- Sn₃SSe₂ (101̄0) surface (P3̄m1), 14.4 Å thick layer: LDA (remark: doubtful: it includes the strain energy of another functional's geometry) γ_surf 0.48 J m⁻²
- Ga₄AlAs₅ (100) surface (Imm2), 4.0 Å thick layer: HSE06@PBE IP 5.73 eV